We ran r²SCAN on ZrIr(151) in Cmcm and found that its vacuum work function is 3.98 eV. When Ca2PtSi in Cmcm is calculated with r²SCAN, the volume per atom is 21.9 Å³/atom. We ran r2SCAN+rVV10 on As2O5(110) in C2/c and found that its ionization potential (IP) is 9.48 eV. When Gd2Zr2O7 in Cc is calculated with r²SCAN, the max. atomic moment is 6.85 Bohr magnetons, the Js is 0.00 T and the energy advantage of parallel spin alignment over the best alternative arrangement is -3 meV per magnetic atom. When Na4Mg4RuBi3 in P-1 is calculated with r²SCAN, the volume per atom is 27.3 Å³/atom. We ran r²SCAN on ScCo2Al in Fm-3m (remark: the magnetic order is undecided) and found that its magnetic moment is 0.00 μB per atom. We ran r²SCAN on Fe3Pd5 in Cmmm and found that its bulk modulus K is 180 GPa. When CoRhO3 in R3c is calculated with r2SCAN+U, the formation energy from the elements is -1.08 eV/atom. When ZnAlAsTe in P-421m is calculated with r²SCAN, the volume per atom is 25.6 Å³/atom. When Sc23MoTeSe23S24 in P1 is calculated with HSE06, the calculated bandgap energy is 1.54 eV. We ran r²SCAN on Ti7Ta2Sn2C6As2 in R-3m and found that its magnetic moment is 0.00 μB per atom. We ran r²SCAN on Ni2GaAl in Fm-3m and found that its volume per atom is 11.8 Å³/atom. When Rh4Al3Sn2 in I4/mmm is calculated with r²SCAN, the volume per atom is 15.5 Å³/atom. When RbCdCl3(100) in Pnma is calculated with r2SCAN+rVV10, the ionization potential (IP) is 7.62 eV. When Ta7S2 in I4/mmm is calculated with r2SCAN+rVV10, the mass density is 14.20 g cm⁻³, the decomposition energy (negative if stable) is 30 meV per atom, the cohesive energy per atom is 7.65 eV/atom and the total DOS at the Fermi energy is 0.56 per eV per atom. When Ti4WC4N in Cmcm is calculated with r²SCAN, the shear modulus of elasticity is 218 GPa and the elastic modulus is 526 GPa. We ran r²SCAN on CdBeF4 in I41/amd and found that its mass density is 4.64 g cm⁻³, its decomposition energy (negative if stable) is -3 meV per atom and its cohesive energy per atom is 4.37 eV/atom. We ran r²SCAN on ilmenite-type ZnTiO3 in R-3 and found that its calculated min. direct gap is 3.50 eV. In experiments on it, the band gap is 3.1 eV. When YBe2 in P6/mmm is calculated with r²SCAN, the shear modulus of elasticity is 40 GPa and the elastic modulus is 103 GPa. We ran r²SCAN on Sr2Th2FeIr5 in C2/m and found that its mass density is 12.55 g cm⁻³, its decomposition energy (negative if stable) is 93 meV per atom, its cohesive energy per atom is 6.12 eV/atom and its total DOS at the Fermi energy is 0.61 per eV per atom. When BeSiAs2 in P-4m2 is calculated with r²SCAN, the formation energy from the elements is -0.29 eV/atom. When CuSiB6 in Cmce is calculated with the study of doping limits (r2SCAN, against HSE06's band edges), the n-type Fermi-level limit below EC is 1.41 eV. When stannite-type Cu2ZnGeSe4 (temperature: 300) is calculated with Boltzmann equation in PET-MAD, on a structure that the potential relaxed and DFT didn't, the average lattice thermal conductivity at room temperature from the Boltzmann transport equation with a machine-learned potential is 6.19 W/(m·K), the lattice thermal conductivity along the most conductive direction at room temperature from the Boltzmann transport equation with a machine-learned potential is 6.38 W/(m·K), the phonon thermal conductivity κph in the direction where it is lowest, from the Boltzmann equation with an ML potential at room temperature is 5.79 W/(m·K), the κL,max/κL,min at room temperature (MLIP, BTE) is 1.10, the Tr(κL)/3 of the isotope-pure crystal at room temperature from the phonon Boltzmann equation with an ML interatomic potential is 6.27 W/(m·K) and the mean relative phonon linewidth at room temperature (BTE, machine-learning potential) is 2.56 %. Experiment gives Cu2ZnGeSe4 (phase not stated) a thermal conductivity of 3.21 W/(m K) (300 K). We ran r²SCAN on Ti3O5 in C2/m and found that its formation energy from the elements is -3.23 eV/atom. Measurements on it find a formation enthalpy of -2459.4 kJ/mol (298 K).